When a free-standing 2D crystal of tungsten(IV) telluride (WTe2) (biaxial strain ε∥ = +1%) is calculated with optB86b-vdW, the conduction band minimum below the vacuum level is 3.87 eV. We ran r2SCAN on a free-standing 2D crystal of BiSbS3 (uniaxially strained in-plane by -1.5%, normal to a shortest lattice vector) (remark: doubtful) and found that its conduction band minimum below the vacuum level is 5.08 eV. We ran HSE06@PBE on a sheet of HfSn2S5Se (+1.5% biaxial strain in its plane) (remark: doubtful) and found that its conduction band minimum below the vacuum level is 5.42 eV. We ran HSEsol on a sheet of HAlO2 (+2.4% uniaxial strain in its plane, at right angles to a shortest lattice vector, other dimensions held) (remark: doubtful: the run may have ended in a false, metastable or unconverged electronic or spin state) and found that its conduction band minimum below the vacuum level is 1.17 eV. When a free-standing 2D crystal of zirconium disulphide (ZrS2) (biaxial strain ε∥ = +1.5%) is calculated with HSEsol, the conduction band minimum below the vacuum level is 4.99 eV. We ran r2SCAN on a free-standing 2D crystal of GeSSe and found that its conduction band minimum below the vacuum level is 5.72 eV. We ran vdW-DF-cx on a sheet of Sn3Se5Te (remark: doubtful) and found that its conduction band minimum below the vacuum level is 5.28 eV. When a free-standing 2D crystal of germanium disulphide (GeS2) (uniaxially strained in-plane by +3%, normal to a shortest lattice vector) is calculated with vdW-DF-cx, the conduction band minimum below the vacuum level is 4.26 eV.